Computed values

nickel monoselenide (P4/nmm) / DFT-LDA / density of states within about 0.2 eV of the Fermi energy: 1.069 states/eV per atom / average Fermi velocity: 3.172 10⁵ m/s
SrSi2 (I41/amd), (110) surface, 7.7 Å film / PBE+D3(BJ) / density of states within about 0.2 eV of the Fermi energy: 0.460 states/eV per atom
MgZr3 (Pm-3m), (111) facet, 5.1 Å film / GGA-PBEsol / density of states within about 0.2 eV of the Fermi energy: 1.545 states/eV per atom
TiPtSi2 (Pmn21) / AM05 / density of states within about 0.2 eV of the Fermi energy: 0.444 states/eV per atom
Nb4Ta2C3 (C2/m), (100) facet, 8.1 Å film / GGA-PBE / density of states within about 0.2 eV of the Fermi energy: 0.952 states/eV per atom
NiCu2 (I4/mmm) / PW91 (remark: doubtful) / density of states within about 0.2 eV of the Fermi energy: 0.678 states/eV per atom
TaNbAsP (Imm2), (010) facet, 8.5 Å film / GGA-PBE / density of states within about 0.2 eV of the Fermi energy: 0.702 states/eV per atom
distrontium copper trioxide (Immm) / GGA-PBEsol / density of states within about 0.2 eV of the Fermi energy: 0.116 states/eV per atom
Cd3In (R-3m), (10-10) facet, 5.8 Å film / r²SCAN / density of states within about 0.2 eV of the Fermi energy: 0.371 states/eV per atom
Au3In (Pmmn), (100) surface, 9.4 Å film / GGA-PBE / density of states within about 0.2 eV of the Fermi energy: 0.420 states/eV per atom
NiAs-type chromium monoantimonide, (11-20) facet, 7.9 Å film / GGA-PBEsol / density of states within about 0.2 eV of the Fermi energy: 0.615 states/eV per atom / spin polarization P close to the Fermi level: 51.80 % / maximum atom-resolved spin moment: 3.243 μB
Ga4AlBi5 (Imm2), (100) facet, 6.7 Å film / GGA-PBEsol / density of states within about 0.2 eV of the Fermi energy: 0.161 states/eV per atom
ThAg2 (P6/mmm), (11-20) facet, 4.8 Å film / r²SCAN / density of states within about 0.2 eV of the Fermi energy: 1.062 states/eV per atom
VS2 (P-3m1) / r²SCAN / density of states within about 0.2 eV of the Fermi energy: 0.672 states/eV per atom / average Fermi velocity: 3.441 10⁵ m/s
MoOSe (P213), (001) facet, 5.6 Å film / GGA-PBE (remark: doubtful: the cells may differ in a second way, such as a distortion that only some of them made, so their differences needn't come from the stated change) / density of states within about 0.2 eV of the Fermi energy: 0.510 states/eV per atom
HfTaNbC3 (Imm2), (010) facet, 4.5 Å film / rev-vdW-DF2 / density of states within about 0.2 eV of the Fermi energy: 0.384 states/eV per atom
VNbO4 (Imm2), (100) surface, 6.0 Å film / GGA-PBEsol / density of states within about 0.2 eV of the Fermi energy: 0.352 states/eV per atom / spin polarization P close to the Fermi level: 98.31 % / maximum atom-resolved spin moment: 1.589 μB
L12 MnNi3 (Pm-3m), (111) facet, 4.1 Å film / GGA-PBE / density of states within about 0.2 eV of the Fermi energy: 1.117 states/eV per atom / spin polarization P close to the Fermi level: -57.17 % / maximum atom-resolved spin moment: 3.674 μB
sudburyite (palladium monoantimonide), (11-20) facet, 6.1 Å film / optB88-vdW / density of states within about 0.2 eV of the Fermi energy: 0.630 states/eV per atom
MnFe2Ni9 (P-3m1), (0001) facet, 12.1 Å film / GGA-PBEsol / density of states within about 0.2 eV of the Fermi energy: 0.854 states/eV per atom / spin polarization P close to the Fermi level: -54.15 % / maximum atom-resolved spin moment: 3.021 μB
RuO2, (100) film, about 11 Å thick / GGA-PBEsol / density of states within about 0.2 eV of the Fermi energy: 0.586 states/eV per atom
CoFe (R-3m), (10-10) facet, 3.6 Å film / GGA-PBE / density of states within about 0.2 eV of the Fermi energy: 1.073 states/eV per atom / spin polarization P close to the Fermi level: -56.02 % / maximum atom-resolved spin moment: 2.735 μB
CoNi2Si6 (Immm), (001) surface, 22.9 Å film / GGA-PBE / density of states within about 0.2 eV of the Fermi energy: 0.181 states/eV per atom
tetragonal chromium monoboride, (110) facet, 6.1 Å film / r²SCAN+rVV10 (remark: doubtful) / density of states within about 0.2 eV of the Fermi energy: 0.665 states/eV per atom